| crystal | symmetry | case | functional | result |
|---|---|---|---|---|
| PbCa2F6 | P-3m1 | (10-10) surface, 13.7 Å film | PBEsol | average nearest-neighbour interatomic distance 2.296 Å; slab thickness between the outermost nuclei 12.81 Å; separation of the closest pair of atoms 2.097 Å |
| β1-Ni3Si (111) surface | - | 6.0 Å film | PBEsol | surface energy γ 2.20 J/m^2 |